Simulation summary

At the HSE06@PBE level, a neutral F vacancy in NaAuF4 (I4/mcm) (24-atom cell) shows a computed energy gap between occupied and unoccupied states of 2.449 eV, a total magnetization of the cell of 1 μ_B and a max. atomic spin moment m_s of 0.514 μ_B.
At the r2SCAN+rVV10 level, Sb substituting for Mo in WMoSe4 (P-1) (1 in 4) shows a computed energy gap between occupied and unoccupied states of 0.000 eV.
According to GFN1-xTB (tight binding), the neutral Si vacancy (V_{Si}) (site 3 of 4) in SiGe (Pm, #6) (periodic cell with 32 atoms) has a computed energy gap between occupied and unoccupied states of 0.000 eV.
According to LDA, Ca3GeO (Imma) has a computed energy gap between occupied and unoccupied states of 0.027 eV.
According to r2SCAN, the neutral S vacancy (V_{S}) in Mo2SSe3 (P3m1, #156) (periodic cell with 24 atoms) has a computed energy gap between occupied and unoccupied states of 0.114 eV.
According to PBEsol, the neutral Ga vacancy (V_{Ga}) (next to 1 P and 3 Sb) in Ga2PSb (R3m, #160) (periodic cell with 32 atoms) has a computed energy gap between occupied and unoccupied states of 0.000 eV.
According to PBE+D3, GaInSb2 (P3m1, #156) has a computed energy gap between occupied and unoccupied states of 0.000 eV.
According to LAK, N-site O (O_{N}) (next to 4 Ga) in InGaN2 (R3m, #160) (25% O substitution) has a computed energy gap between occupied and unoccupied states of 0.000 eV.
According to PBE, C-site B (B_{C}) (site 3 of 5) in PbSi4C5 (R3m, #160) (sublattice concentration 1/15) has a computed energy gap between occupied and unoccupied states of 0.000 eV.
At the PBE+D3(BJ) level, P-site S (S_{P}) (next to 1 Al and 3 In) in In2AlP3 (P3m1, #156) (sublattice concentration 1/12) shows a computed energy gap between occupied and unoccupied states of 0.000 eV.
According to GFN1-xTB (tight binding), C at a substitutional site (C_{Si}) (site 2 of 2) in Si-XII (3.12% C doping, -1% biaxial strain in the (0001) plane) has a computed energy gap between occupied and unoccupied states of 0.000 eV.
According to HSE06, O-site As (As_{O}) in LaOH (P4/nmm, #129) (sublattice concentration 1/8) has a computed energy gap between occupied and unoccupied states of 0.000 eV.
According to LDA, N-site O (O_{N}) (4-fold site) in CdSiN2 (R3m, #160) (sublattice concentration 1/14) has a computed energy gap between occupied and unoccupied states of 0.000 eV.
According to PBE0, a neutral Cs vacancy in rock-salt CsF (Fm-3m) (32-atom cell) has a computed energy gap between occupied and unoccupied states of 0.000 eV, a total magnetization of the cell of 1 μ_B and a max. atomic spin moment m_s of 0.117 μ_B.
At the LDA level, Sb-site Pb (Pb_{Sb}) in hexagonal Ge2Sb2Te5 (25% Pb substitution) shows a computed energy gap between occupied and unoccupied states of 0.000 eV.
At the PBE level, P-site Si (Si_{P}) in AlBP2 (P-4m2, #115) (sublattice concentration 1/16) shows a computed energy gap between occupied and unoccupied states of 0.000 eV.
At the PBE+D3(BJ) level, Ga-site Ge (Ge_{Ga}) in zinc-blende GaSb (sublattice concentration 1/16) shows a computed energy gap between occupied and unoccupied states of 0.000 eV.
According to optB88-vdW, Te-site I (I_{Te}) (site 2 of 5) in BiSb3SeTe5 (Cm, #8) (sublattice concentration 1/15) has a computed energy gap between occupied and unoccupied states of 0.000 eV.
According to PBE+D3(BJ), the neutral Se vacancy (V_{Se}) (site 2 of 4) in MoSSe (P3m1, #156) (periodic cell with 36 atoms) has a computed energy gap between occupied and unoccupied states of 0.196 eV.
At the vdW-DF-cx level, the neutral Co vacancy (V_{Co}) in 2H delafossite AgCoO2 (periodic cell with 32 atoms) shows a computed energy gap between occupied and unoccupied states of 0.000 eV.
According to PBE+D3(BJ), S-site As (As_{S}) (next to 1 Cd and 3 Hg) in CdHgS2 (R3m, #160) (sublattice concentration 1/14) has a computed energy gap between occupied and unoccupied states of 0.000 eV.
At the PBE+D3(BJ) level, Te-site Bi (Bi_{Te}) (site 3 of 3) in Te5Se (P2, #3) (sublattice concentration 1/20) shows a computed energy gap between occupied and unoccupied states of 0.000 eV.
According to LDA, a neutral Ge vacancy in B20 CoGe (P213) (32-atom cell) (remark: doubtful: the moment doesn't fit the electron count, so bands are partly filled on this k-mesh) has a computed energy gap between occupied and unoccupied states of 0.000 eV.
At the PBEsol0 level, Zn-site Sb (Sb_{Zn}) (site 1 of 3) in Mg3Zn3S5Se (P3m1, #156) (sublattice concentration 1/12) shows a computed energy gap between occupied and unoccupied states of 1.234 eV and a max. atomic spin moment m_s of 0.259 μ_B.